Task: estimate the DFT (r2SCAN) result for Y2Pd9Sb in P4/mmm.
Answer: B0 146 GPa

Q: What does DFT (r2SCAN) give for ZnTiSc₂C in P4/mmm, No. 123?
A: The number of 3d electrons per scandium atom in filled states is 1.9, the Sc 3d-band center vs. EF (occupied states) is -1.66 eV, the number of 3d electrons per titanium atom in filled states is 2.8, the Ti 3d-band center vs. EF (occupied states) is -1.55 eV, the number of 3d electrons per zinc atom in filled states is 9.9 and the Zn 3d-band center vs. EF (occupied states) is -6.54 eV.

Q: What does DFT (r2SCAN) give for Au₅SrBa₅ in C2/m, No. 12?
A: The calculated band gap is 0.00 eV.

Q: What does r2SCAN+U shifted to the HSE06 gap give for VLiNa₂F₆ in P2₁/c, No. 14?
A: The lowest photon energy with direct absorption coefficient α_dir ≥ 1 μm⁻¹ is 6.06 eV, the calculated absorption onset energy minus bandgap is 2.42 eV, the lowest photon energy with direct absorption coefficient α_dir ≥ 10 μm⁻¹ is 7.39 eV, the optical absorption coefficient for vertical transitions at a wavelength of 589 nm is 0.00 per μm and the ideal solar cell efficiency η (thickness L = 0.5 μm, direct absorption) is 0.2 %.

Task: estimate the DFT (r2SCAN) result for CdNi₄Nd in F4̄3m, No. 216.
Answer: ΔHf -0.25 eV/atom

Q: What does r2SCAN+U shifted to the HSE06 gap give for NbCrO₄ in Pbcn, No. 60?
A: The index of refraction for a-polarized light (589 nm) is 2.53, the refractive index nb at 589 nm is 2.47 and the index of refraction along c at a wavelength of 589 nm is 2.46.

Task: estimate the DFT (r2SCAN) result for Mg₅Ca₇Sr in Imm2, No. 44.
Answer: ΔHf -0.03 eV/atom

Task: estimate the DFT (r2SCAN) result for PdMn₂N in Pmmn, No. 59.
Answer: Vzz at the N nucleus -0.76 ×10²¹ V/m², ηQ(N) 0.60, absolute value of the nuclear quadrupole coupling constant of nitrogen 0.374 MHz and highest pure quadrupole resonance frequency of nitrogen 0.337 MHz

Q: What does r2SCAN+rVV10 give for HfCu₂K₂Te₄ in C2/m, No. 12?
A: The ΔHf is -0.83 eV/atom.

Q: What does DFT (r2SCAN) give for GaRhNi₁₄ in Amm2, No. 38?
A: The ΔHf is -0.04 eV/atom.

Q: What does r2SCAN+U+rVV10 shifted to the HSE06 gap give for CsHgCrBr6 in P312?
A: The long-wavelength limit of the optical refractive index n∞ is 1.90, the high-frequency dielectric constant ε∞ is 3.62, the 589 nm refractive index is 1.99, the long-wavelength Δn is 0.055, the Δn(589 nm) is 0.073 and the Abbe number (νd) is 13.

Task: estimate the DFT (r2SCAN) result for CeBS3 in Pna21.
Answer: linear pressure coefficient of Eg -14.9 meV/GPa, calculated bandgap volume deformation potential αV 0.83 eV, calculated V(∂Eg^dir/∂V) 0.76 eV, fractional change in magnetic moment per fractional change in volume 0.11 and B 55.9 GPa